Simulation summary

MgCd3Ta4Cu16 (P-43m) by r²SCAN → volume 13.7 Å³ per atom
CsY2F7 (Cmmm), neutral F vacancy (site 2 of 3), 40-atom cell by N12 (remark: doubtful) → net spin moment of the cell 0.470 μB, largest spin moment on one atom 0.072 μB
CoSn4 (P4/nbm), (100) surface, 9.3 Å film by r²SCAN → work function 4.30 eV
NO5Sc5 (C2/m), neutral scandium monovacancy (site 1 of 3), pure-element reservoirs, 33-atom supercell by r²SCAN → defect formation energy 1.83 eV
Cu2CdSiS4 (Pmn21), Nb substituting for Cd, 1 in 4 by DD-RSH-CAM (remark: doubtful) → computed widest gap near the Fermi level 1.269 eV [lab value: undoped Cu2CdSiS4 (orthorhombic, Pmn21): band gap 2.45 eV]
GeTe2Y3(0 1 0) (C2/m), d_slab = 19.0 Å by AM05 → work function 3.07 eV
FHNiO (R3m) by LDA+U → largest spin moment on one atom 1.730 μB
BaSiP2O8 (C2/m), Ge substituting for Si, 1 in 4 by r²SCAN → substitution energy 3.29 eV
RuTiV (I4mm), hafnium incorporated on the titanium sublattice, sublattice concentration 1/9 by r²SCAN → density of states within about 0.4 eV of the Fermi level 0.499 states/eV per atom
KCaClBr2 (Cmcm), (100) surface, 8.4 Å film by HSE06 → surface energy 0.33 J/m²
Li3MgO (R-3m) by PET-OMat-S (machine-learned potential) → volume 13.9 Å³ per atom
LaO6SrTi2 (Pmn21), nitrogen incorporated on the oxygen sublattice (site 3 of 4), sublattice concentration 1/24 by r²SCAN → density of states within about 0.4 eV of the Fermi level 0.255 states/eV per atom
Ga2Al3PAs4 (R3m), neutral As vacancy (site 4 of 4), 70-atom cell by MVS (remark: doubtful: the moment doesn't fit the electron count, so bands are partly filled on this k-mesh) → net spin moment of the cell 1.297 μB, largest spin moment on one atom 0.238 μB
C8Mo5Nb2Ta (Pm) by PBEsol → energy of formation -0.23 eV per atom
indium disilicate (C2/m), titanium incorporated on the indium sublattice, sublattice concentration 1/8 by PET-OMat-S+D3(BJ) (machine-learned potential) → substitution energy -3.04 eV
AgCu6 (I4/mmm), platinum incorporated on the silver sublattice, sublattice concentration 1/5 by r²SCAN → lattice constant a 2.650 Å, lattice constant c 24.45 Å, mean distance from the doped site to its 12 nearest neighbours 2.680 Å, change in volume per atom -0.444 %
C12Mg7Re (P1), middle dopant pair by SevenNet-0+D3(BJ) (machine-learned potential) → interaction energy of the pair (negative for attraction) -0.035 eV
lanthanum(III) oxide(0001) (R-3c), d_slab = 7.7 Å by HSE06 → mean distance to the nearest neighbour 2.288 Å, distance between the film's outermost nuclei 6.480 Å, shortest distance between two atoms 2.175 Å
Ti3SiO8 (P3m1) by HSE06 (remark: doubtful: the cell and its end members may not have kept one structure) → energy of mixing from SiO2 and TiO2 in the P63/mmc structure 12.45 meV/atom
La2RuZn3 (R-3m) by LAK → density of states within about 0.4 eV of the Fermi level 0.698 states/eV per atom
PdSeTe (P21/m), neutral selenium monovacancy, supercell size: 48 atoms by HSE03 → density of states within about 0.4 eV of the Fermi level 0.367 states/eV per atom
Au4CaCd2 (I4/mmm), nickel incorporated on the gold sublattice, sublattice concentration 1/16 by HSE06 → density of states within about 0.4 eV of the Fermi level 0.272 states/eV per atom
Fe8Sc3Ti (R3m), neutral scandium monovacancy (next to 12 Fe, 1 Sc and 3 Ti), supercell size: 36 atoms by PBEsol (remark: doubtful) → density of states within about 0.4 eV of the Fermi level 0.888 states/eV per atom, spin polarisation near the Fermi level -1.12 %, net spin moment of the cell 29.98 μB, largest spin moment on one atom 1.712 μB
MoTa(1 0 0) (P4/nmm), d_slab = 9.6 Å by PBEsol (remark: doubtful) → density of states within about 0.2 eV of the Fermi level 0.966 states/eV per atom
aluminium oxide(0 1 0) (C2/c), d_slab = 5.7 Å by HSE06 → computed band gap 5.09 eV [lab value: bulk Al2O3 (sapphire, R-3c): band gap 9.0 eV]
NbSi (P213) by r²SCAN → computed band gap 0.00 eV
columbite titania, cobalt incorporated on the titanium sublattice, sublattice concentration 1/8 by r2SCAN+rVV10 → substitution energy 8.03 eV
CoCuInSb (Pmn21) by HSE06 → density of states within about 0.4 eV of the Fermi level 0.324 states/eV per atom
Ba2Bi2Mg (C2/c), indium incorporated on the magnesium sublattice, sublattice concentration 1/6 by r²SCAN → substitution energy 0.96 eV
Cu7In (Fm-3m), lithium incorporated on the copper sublattice (next to 10 Cu and 2 In), sublattice concentration 1/28 by r²SCAN → substitution energy -0.28 eV
Al2O6SnZn (R3), neutral oxygen monovacancy (site 1 of 2), pure-element reservoirs, 40-atom supercell by PBEsol+D3(BJ) (remark: doubtful: it includes the strain energy of another functional's geometry) → defect formation energy 5.53 eV
MoRuV(1 0 0) (P4/nmm), d_slab = 7.5 Å by HSE06 → computed band gap 0.00 eV